{"formula": "ZrTi2Ni2Pd2As4", "sg": "Pm", "xc": "DFT-r2SCAN", "energy of formation [eV per atom]": -0.78}
{"formula": "Ag2AuF6", "sg": "C2/c", "xc": "DFT-r2SCAN", "energy of formation [eV per atom]": -1.23}
{"formula": "La2Pd4AuAl3", "sg": "P-4m2", "xc": "DFT-r2SCAN", "energy of formation [eV per atom]": -0.83}
{"formula": "FeNpBr6", "sg": "P-31m", "xc": "r²SCAN+U+rVV10", "energy of formation [eV per atom]": -1.32}
{"formula": "Li4Dy3TmTe8", "sg": "R-3m", "xc": "r²SCAN+rVV10", "energy of formation [eV per atom]": -1.52}
{"formula": "Y3Au2Ga3", "sg": "Cmcm", "xc": "DFT-r2SCAN", "energy of formation [eV per atom]": -0.86}
{"formula": "Pd2In2Al", "sg": "P-3m1", "xc": "DFT-r2SCAN", "energy of formation [eV per atom]": -0.63}
{"formula": "RbScO2", "sg": "P6_3/mmc", "xc": "DFT-r2SCAN", "energy of formation [eV per atom]": -2.94}
{"formula": "BaLaSe2F", "sg": "P4/nmm", "xc": "r²SCAN+rVV10", "energy of formation [eV per atom]": -2.87}
{"formula": "COSCl2", "sg": "P2_1/c", "xc": "r²SCAN+rVV10", "energy of formation [eV per atom]": -0.51}
{"formula": "YCo4B", "sg": "P6/mmm", "xc": "DFT-r2SCAN", "energy of formation [eV per atom]": -0.21}
{"formula": "BiCrF6", "sg": "R-3", "xc": "r²SCAN+U", "energy of formation [eV per atom]": -2.79}
{"formula": "Ir3Ge2P2", "sg": "P2_1/c", "xc": "DFT-r2SCAN", "energy of formation [eV per atom]": -0.45}
{"formula": "NiAuTe4", "sg": "P2/m", "xc": "r²SCAN+rVV10", "energy of formation [eV per atom]": -0.13}
{"formula": "MgHf5Zn6", "sg": "Immm", "xc": "DFT-r2SCAN", "energy of formation [eV per atom]": -0.20}
{"formula": "RuRh2Pt2", "sg": "Immm", "xc": "DFT-r2SCAN", "energy of formation [eV per atom]": -0.01}